Simulation summary

transition-state theory on r2SCAN+rVV10 gives (2,4-dimethylpentadienyl)(ethylcyclopentadienyl)ruthenium adsorbed on a full inhibitor layer of butylphosphonic acid (bound by BuPO3H2 + OH* → PC4H10O3* + H2O; 0.7 per nm²) on methyl-terminated amorphous SiO2 with residual OH (2.8 Si-CH3 and 1.4 OH per nm²), a model of SiOCH (simulation cell cross-section 1.45 nm²) (remark: not checked against measurements; one patch of a glass that a learned potential made; the slab may have a lower form; with estimated vibrations) a k_B T² d ln k_des/dT for molecular desorption at 250 °C of 0.74 eV, a log10 of the desorption prefactor of the molecularly adsorbed species in s⁻¹ at 250 °C of 18.9, a log10(k_des/s⁻¹) for molecular desorption at 150 °C of 10.0, a log10(k_des/s⁻¹) for molecular desorption at 250 °C of 11.7 and a log10(k_des/s⁻¹) for molecular desorption at 350 °C of 12.9.
transition-state theory on r2SCAN+rVV10 predicts that dichlorobis(cyclopentadienyl)hafnium adsorbed on Cu2O(100) model of the Cu native oxide, with 5.6 bridging OH sites per nm² (simulation cell cross-section 1.43 nm²) (remark: not checked against measurements) has a k_B T² d ln k_des/dT for molecular desorption at 250 °C of 1.17 eV, a log10 of the desorption prefactor of the molecularly adsorbed species in s⁻¹ at 250 °C of 18.5, a log10(k_des/s⁻¹) for molecular desorption at 150 °C of 4.5, a log10(k_des/s⁻¹) for molecular desorption at 250 °C of 7.2, a log10(k_des/s⁻¹) for molecular desorption at 350 °C of 9.0 and a log10(k_des/s⁻¹) for molecular desorption at 450 °C of 10.3.